Formula	Space group	Case	Theory	Remark	Result	expt.
tetragonal NiCoZr4	I422	neutral nickel vacancy defect, supercell of 24 atoms	HSE	-	DOS within ~0.4 eV of E_F 0.903 states/eV per atom	-
tetragonal Pt2Fe	I4/mmm	(001) surface, 11.3 Å slab	DFT-LDA	doubtful: it includes the strain energy of another functional's geometry	surface energy 2.25 J m-2	-
triclinic VNbO5	P-1	-	PET-OMAD-S (machine-learned potential)	doubtful: the cell and its end members may not have kept one structure	mixing energy relative to Nb2O5 and V2O5 in the C2/m structure 22.19 meV per atom	-
CoRhAs2P2	Pc	-	GGA-PBEsol	doubtful: two programs disagree under PBEsol	imaginary part of the refractive index at 589 nm 1.878	-
cubic Ni4CrZr	F-43m	niobium on the zirconium site, substitution level 1/4	HISS	not the ground state	DOS within ~0.4 eV of E_F 0.390 states/eV per atom; spin polarisation near the Fermi level -9.21 %; cell spin magnetic moment 25.01 μ_B; largest local magnetic moment (spin contribution) 3.926 μ_B	-
BaSbAsO6	P312	(11-20) surface, 7.7 Å film	r²SCAN	-	mean NN distance 1.903 angstrom; film thickness (nucleus to nucleus) 7.317 angstrom; closest atom–atom distance 1.649 angstrom	-
triclinic ordered Si3.5Ge1.5C2	P1	neutral lithium interstitial, supercell of 28 atoms	r²SCAN	-	largest displacement of a host atom 0.168 angstrom	-
cubic Cu3AsS4	P-43m	neutral chlorine interstitial, 32-site supercell, all Δμ = 0 relative to the elemental phases	GGA-PBEsol	-	energy of formation 1.36 eV	-
Cs3NaTe4	Immm	(010) surface, 6.5 Å film	r2SCAN+D3(BJ)	-	calculated direct gap E_g,dir 1.378 eV	-
monoclinic NbCa2N3	C2/c	(001) surface, 10.5 Å slab	r²SCAN	-	surface energy 1.46 J m-2	-
hexagonal SnRhLa	P-62m	-	r²SCAN	-	unit-cell edge length a 7.522 angstrom; lattice parameter c 4.231 angstrom; theoretical density 8.662 g/cc; mean NN distance 2.922 angstrom; closest atom–atom distance 2.803 angstrom	a = 7.479, c = 4.217 Å (ZrNiAl type, X-ray powder diffraction)
monoclinic Cd3Zn2MgSeSTe4	Cm	-	GGA-PBEsol	-	formation energy from the elements -0.52 eV per atom	-
InCr3VTe8	R3m	-	GGA-PBEsol	-	DOS within ~0.4 eV of E_F 0.373 states/eV per atom; spin polarisation near the Fermi level 58.54 %; largest local magnetic moment (spin contribution) 2.922 μ_B	-
tetragonal ordered Ga0.75Al0.25As	P-4m2	-	r²SCAN	-	unit-cell edge length a 4.014 angstrom; lattice parameter c 11.32 angstrom	-
orthorhombic strontium scandate	Cmcm	lutetium on the scandium site, substitution level 1/12	HSE	-	unit-cell edge length a 3.188 angstrom; unit cell dimension b 10.48 angstrom; lattice parameter c 10.62 angstrom; average of the 6 shortest interatomic distances from the doping site 2.224 angstrom; per-atom volume change ΔV/V_0 1.118 %	-
tetragonal GaRh2CaGe	I4mm	(100) surface, 6.2 Å slab	SG4	-	DOS within ~0.2 eV of E_F 0.647 states/eV per atom	-
RhGaSb	F-43m	-	GGA-PBEsol	-	bulk modulus B 126 GPa	-
orthorhombic Al2SrTe4	Cccm	neutral aluminum vacancy defect, 28-site supercell, all Δμ = 0 relative to the elemental phases	r2SCAN+D3(BJ)	-	energy of formation 3.18 eV	-
NaSrRhF6	P312	-	GGA-PBEsol	-	G_H 21.02 GPa; VRH Young's modulus 56.23 GPa; elastic stiffness coefficient c11 82.01 GPa; elastic stiffness coefficient c12 47.21 GPa	-
tetragonal W4Nb	I4/m	-	r²SCAN	-	DOS within ~0.4 eV of E_F 0.380 states/eV per atom	-
rhombohedral Al2Ga2Co3	R-3m	(0001) surface, 6.4 Å slab	DFT-LDA	-	workfunction 4.90 eV	-
Fe2AgS3	P21/c	-	r²SCAN	-	DOS within ~0.4 eV of E_F 0.721 states/eV per atom; spin polarisation near the Fermi level -6.19 %; largest local magnetic moment (spin contribution) 2.388 μ_B	-
orthorhombic PdK2F3Br	Amm2	(010) surface, 9.9 Å slab	HISS+SOC	-	calculated VBM–CBM gap 3.61 eV	-
monoclinic Sn3Ti2S6Se4	C2/m	ultrathin sheet, 1-layer-thick film	SevenNet-l3i5 (machine-learned potential)	doubtful: it includes the strain energy of another functional's geometry	formation energy from the elements -0.67 eV per atom	-